| crystal | system | functional | remark | Arrhenius activation energy for desorption of the gaseous product at 250 °C [eV] | log10(k_des/s⁻¹) of the gaseous product at 250 °C |
|---|---|---|---|---|---|
| amorphous SiO2 surface bearing 4.1 OH groups per nm² | reaction OH* + triazole → C2H2N3* + H2O (triazole = 1,2,4-triazole), 1.45 nm² cell, gas at 10 Pa | transition-state theory on HSE06-D3(BJ)//r2SCAN+rVV10 | not checked against measurements; one patch of a glass that a learned potential made; the slab has a lower form | 0.63 | 9.2 |